Simulation summary

Within optB88-vdW on rev-vdW-DF2 geometries, an ordered monolayer of the phosphonic acid C6H7O3P (R-PO(OH)2 → RPO3H* + ½ H2, R = phenyl) on bare Ta(110) (4.35 molecules per nm², 2 per cell) (remark: not checked against measurements; noisy by about 0.05 eV) is found to have a φ (uncoated substrate) of 4.99 eV.
Within rev-vdW-DF2, the formation of surface-bound Al(CH₃)₂ and acac fragments from Al(acac)(CH₃)₂ adsorbed on the Al/Sc-terminated (111) facet of Al₃Sc (acac: acetylacetonate) (remark: this method puts whole depositions too far uphill) is found to have a reaction energy for separately adsorbed reactants and products of 0.03 eV.
A substitutional Ca impurity (Ca_{Si}) in diamond cubic silicon (Fd3̄m) (off-site Ca, q = +1, total spin moment 1 μB) was studied in r2SCAN + T-matrix (remark: not checked against measurements; leaves out scattering by the defect's spin or reorientation; rough, as its spin state depends on the k-points; rough, as an atom is too loosely held to be harmonic; its structure depends on the supercell's size), where its phonon-scattering resonance frequency f_res equals 1.3 THz.
Within harmonic transition-state theory on optB88-vdW//rev-vdW-DF2, the elementary step cyclo[CH₂CH₂CH₂CHCH]* → cyclo[CH₂CH₂CHCHCH]* + H* on the Co(0001) surface (remark: the same calculation in rev-vdW-DF2 missed its lab check on barriers) is found to have a base-10 logarithm of the forward reaction rate constant in s⁻¹ at 200 °C of 9.2, a base-10 logarithm of the forward reaction rate constant in s⁻¹ at 300 °C of 9.9, a base-10 logarithm of the forward reaction rate constant in s⁻¹ at 400 °C of 10.4, a log10 kb (s⁻¹ per site, unit coverages) at 300 °C of 8.4 and a log10 of the reactive sticking probability at 300 °C of 0.0.
the reaction TiI4* + Si* → TiI3* + SiI* on Si/Ti-terminated C54-TiSi2(131) (axes a < b < c) was studied in RPBE//rev-vdW-DF2 (remark: close to its periodic image, so may depend on the cell's size), where its barrier height from the separately adsorbed reactants equals 1.06 eV.
Within CCSD(T)//ωB97X-D3(BJ), the gas-phase reaction HF + SiH(OSiH3)3 → H2 + SiF(OSiH3)3 (second reactant: a molecular model of a hydride; surface modeled: silica) (remark: not checked against measurements) is found to have a ΔHr(T = 298 K) of -146.5 kJ/mol.
Within r2SCAN on r2SCAN+rVV10 geometries, one He atom in borophosphosilicate glass with three B and two P to 14 Si (modelled as Si28B6P4O75) (at one cell's lowest site, centred 2.98 Å from the nearest atom of the undisturbed glass, closest contact He to O 2.98 Å) (remark: not checked against measurements; the glass is a bond-switching model) is found to have an E_sol (vs. free gas, < 0 if bound) of 0.00 eV.
V_O near the interfaces of a HfO₂/SiO₂ bilayer on Si(110) (Hf-coordinated site (CN = 3) in a-HfO₂, d = 0.9 Å from interface 2, the first SiO₂/HfO₂ junction) was studied in HISS (remark: one site in one model; a lower structure may be missing; the same calculation in HSE06 missed its lab check), where its U_eff (q = +1) equals -0.20 eV.
a free-standing HfO₂ slab (parent phase: tetragonal P42/nmc, orientation: (101), cation layers: 5) (1 adsorbed HF per face per 45 Å² surface unit cell, indices based on a 3.6 × 3.6 × 5.2 Å unit cell) was studied in r2SCAN+rVV10 (remark: the same calculation in HSE06 missed its lab check; sensitive to the arrangement of H; the k-mesh can miss a band edge), where its depth of the bulk valence band maximum below the average of the two surface vacuum levels equals 7.87 eV.
Within r2SCAN, an In atom (with a share of the trapped electrons; neighbours O at 2.18, 2.22, 2.25, 2.25 and 2.34 Å; nearest metal In at 3.04 Å; 5.46 Å from the defect) at interstitial H (charge -1; as a hydroxyl; nearest metals Zn at 2.6 Å, Zn at 2.7 Å, In at 2.7 Å, In at 2.9 Å and Zn at 3.4 Å) in amorphous InGaZnO₄ (remark: not checked against measurements; a learned potential made the glass; it may ionize in a larger cell; metals trap two of the electrons, and in HSE06 such forms are almost never as stable as charge +1; without the cell's charged background, about 0.2 eV higher per unit of positive charge; with the core hole its sign may differ) is found to have an initial-state In 1s core-level shift (CLS) from the mean In binding energy in the defect-free film of 0.28 eV and a defect-induced initial-state shift in the In 1s binding energy of the same atom of -0.07 eV.
An In atom (neighbours O at 2.08, 2.12, 2.18 and 2.31 Å; H at 1.80 Å; nearest metal In at 3.17 Å; 1.8 Å from the defect) at an O vacancy holding one H (charge -1; as H on metal; the missing O was bonded to 4 In; nearest metals In at 2.2 Å, In at 2.4 Å, In at 2.5 Å, In at 2.6 Å and In at 2.6 Å) in amorphous In-Ga-Zn oxide (In:Ga:Zn = 10:1:1) was studied in r2SCAN (remark: not checked against measurements; a learned potential made the glass; it may ionize in a larger cell; metals trap two of the electrons, and in HSE06 such forms are almost never as stable as charge +1; without the cell's charged background, about 0.2 eV higher per unit of positive charge; with the core hole its sign may differ), where its initial-state In 1s core-level shift (CLS) from the mean In binding energy in the defect-free film equals 0.41 eV and its defect-induced initial-state shift in the In 1s binding energy of the same atom equals 0.22 eV.
The band of the symmetric C-H stretch of CH3 bonded to Si (3 modes per cell) at the reacting site after the step O-H* + SiMe3(NMe2) → O-SiMe3* + HNMe2 on Ge(100)-(2×1), with one OH and one H on each dimer, and every OH on the same side of the row (1.3 nm² cell) was studied in PBEsol (remark: not checked against measurements; the product may have lower forms), where its IR intensity per cell from the dynamic dipole normal to the surface equals 1.1 km/mol.
the gas-phase dissociative ionization e⁻ + Me2CO → CH3C(O)CH2 + H⁺ + 2 e⁻ (parent molecule: acetone) was studied in r2SCAN-D4//ωB97X-D3(BJ), where its thermodynamic energy threshold E_thr at 0 K equals 17.47 eV.
Se substituting for N (Se_{N}) in β-silicon nitride (P6₃/m) (N sublattice position coordinated by 3 Si atoms, mean separation 1.73 Å, total spin magnetization 1 μB (charge state 0), 0 μB (charge state -1)) was studied in HSE06 (remark: one charge is never the lowest (negative U); such values missed their lab check), where its relaxation energy in charge state 0, from the equilibrium geometry of charge state -1 equals 1.26 eV, its S (q = 0, from the q = -1 geometry) equals 27, its effective phonon energy ħΩ in charge state 0, along the 0/-1 configuration coordinate equals 41 meV, its relaxation energy in charge state -1, from the equilibrium geometry of charge state 0 equals 1.38 eV, its S (q = -1, from the q = 0 geometry) equals 27 and its effective phonon energy ħΩ in charge state -1, along the 0/-1 configuration coordinate equals 46 meV.
Within PBEsol, (Gd, Nb) co-doped monoclinic HfO₂ (P21/c) with 6.25% Gd and 6.25% Nb on the cation sites (zero stress, one Hf₂₈Gd₂Nb₂O₆₄ special quasirandom structure (SQS)) is found to have a ⟨ε^S⟩, static relative permittivity of 19.4, a lowest principal static dielectric constant at constant strain of 15.7, an intermediate principal clamped static permittivity ε^S of 20.3 and an ε_max^S (static, largest principal value) of 22.3.
the (010) 180° domain wall in orthorhombic Pca21 Zr₀.₉₄₄Ti₀.₀₅₆O₂ (tetragonal order parameter not reversed, polar layers in phase, one randomly generated arrangement with 216 sites) was studied in LDA on r2SCAN+rVV10 geometries (remark: not checked against measurements; the walls aren't all flat), where its EDW equals 269 mJ/m².
Within r2SCAN with HSE06 band edges, Ru substituting for Ge (Ru_{Ge}) in zinc blende GeSi (F4̄3m) (remark: a further charge may be stable) is found to have a highest stable charge state of 0.00 e and a minimum stable charge state of -1 e.
Within rev-vdW-DF2, the band of the antisymmetric deformation of CH3 bonded to Si (6 modes per cell) at the reacting site after the step N-H* + SiMe3(NMe2) → N-SiMe3* + HNMe2 on α-cristobalite SiO₂(101) at a coverage of 4.9 NH₂ nm⁻² (1.6 nm² per periodic cell) (remark: not checked against measurements; one of several forms of this termination; the product may have lower forms) is found to have an IR intensity per cell from the dynamic dipole normal to the surface of 3.7 km/mol.
Within r2SCAN, a Ga atom (neighbours O at 1.85, 1.87 and 1.89 Å; H at 1.54 Å; nearest metal Ga at 3.02 Å; 1.54 Å from the defect) at interstitial H (charge -1; as H on metal; nearest metals Ga at 1.5 Å, Ga at 1.8 Å, Ga at 3.0 Å, Ga at 3.1 Å and Ga at 3.2 Å) in amorphous ternary oxide containing gallium and zinc in a mole ratio of 5 to 1 (remark: such values missed their lab check; a learned potential made the glass; usually not the lowest form at this charge) is found to have a ⁷¹Ga NMR quadrupolar coupling parameter C_Q of -16.3 MHz and a quadrupole asymmetry parameter η of 0.30.
Within HSE06, wurtzite AlN with 4.17% Li and 8.33% Hf on the cation sublattice (zero stress, one Al₄₂Hf₄Li₂N₄₈ special quasirandom structure (SQS)) is found to have an ε⊥(0) relative to c at fixed strain of 8.28 and a clamped static relative permittivity along the c axis of 10.48.
Hf₀.₅Zr₀.₅O₂, polar orthorhombic phase (Pca21) (single-domain (111) epitaxial film at +3% in-plane biaxial strain, single Hf₁₆Zr₁₆O₆₄ SQS, 1 ∥ long axis, 3 ∥ polarization defined relative to the fluorite phase) was studied in r2SCAN (remark: not checked against measurements), where its piezoelectric coefficient e33 equals -2.17 C/m², its piezoelectric coefficient e31 equals -4.58 C/m², its piezoelectric coefficient e32 equals -2.73 C/m², its piezoelectric coefficient e15 equals -0.71 C/m² and its piezoelectric coefficient e24 equals 0.69 C/m².
Within PBE0-D3(BJ), the gas-phase reaction GeMe3(OMe) → GeHMe3 + HCHO (remark: not checked against measurements) is found to have a one-step activation enthalpy at 298 K of 256.9 kJ/mol and a one-step activation entropy at 298 K and 1 bar of -9 J/(mol K).
Mo(CO)6 adsorbed on a full inhibitor layer of hexafluoroacetylacetone (enol) (bound by Hhfac + OH* → C5HO2F6* + H2O; 2.7 per nm²), less one molecule per cell, on a-Al₂O₃ with a surface OH coverage of 7.2 per nm² (in-plane cell area 1.11 nm²) was studied in r2SCAN+rVV10 (remark: not checked against measurements; one patch of a glass that a learned potential made; the slab has a lower form), where its E_ads of the molecule (negative = bound) equals -0.61 eV.
the gas-phase ion-pair formation e⁻ + GaMe(NH2)2 → Ga(NH2)2⁺ + CH3⁻ + e⁻ was studied in ωB97M-V//ωB97X-D3(BJ) (remark: not checked against measurements), where its thermodynamic energy threshold E_thr at 0 K equals 9.90 eV.